{"formula": "fluorine–technetium neutral-atom pair in isolation", "case": "lowest electronic state found, relative to the separated-atom limit", "xc": "scalar-relativistic PBE0", "remark": "not checked against measurements", "interaction energy (0.2 Å apart) [eV]": 7362.8, "interaction energy (0.25 Å apart) [eV]": 4587.5, "interaction energy (0.3 Å apart) [eV]": 2986.6, "interaction energy (0.35 Å apart) [eV]": 2030.7, "interaction energy (0.4 Å apart) [eV]": 1437.2, "interaction energy (0.45 Å apart) [eV]": 1049.4}
{"formula": "amorphous Si3N4 with surface densities of 4.3 NH2 and 4.3 NH per nm²", "case": "reaction N-H* + ZrCp(NMe2)3 → N-Zr(NMe2)3* + CpH (ZrCp(NMe2)3 = (cyclopentadienyl)tris(dimethylamido)zirconium), supercell area of 1.16 nm²", "xc": "rev-vdW-DF2//r2SCAN+rVV10", "remark": "r2SCAN+rVV10 missed its lab check on barriers; its edge-sharing tetrahedra may be unusually reactive; one patch of a glass that a learned potential made; the slab has a lower form", "activation barrier (from the adsorbed state) [eV]": 1.45, "transition-state energy (relative to the separated reactants) [eV]": 0.47}
{"formula": "melt-quenched amorphous InGaZnO4 (quench rate 270 K/ps)", "case": "Zn atom (bonded to 3 O; 2.96 Å from the defect) at interstitial H (charge -1; as a hydroxyl; nearest metals Ga at 2.5 Å, In at 2.7 Å, Zn at 3.0 Å, In at 3.4 Å and In at 3.5 Å)", "xc": "DFT-r2SCAN", "remark": "such values missed their lab check; a learned potential made the glass; it may ionize in a larger cell; metals trap two of the electrons, and in HSE06 such forms are almost never as stable as charge +1", "quadrupole coupling C_Q of ⁶⁷Zn [MHz]": 49.7, "field-gradient asymmetry η": 0.23}
{"formula": "reaction Mo((CH3)3CN)Cl* → Mo((CH3)3CN)* + Cl* on Mo(110)", "xc": "harmonic transition-state theory on rev-vdW-DF2", "remark": "this method missed its lab check on barriers; a bond is so stretched that an adsorbate may be little more than its pieces; a ligand is bound by another atom than usual", "log10 of the backward rate constant in s⁻¹ (300 °C, per site at unit coverages)": 7.7}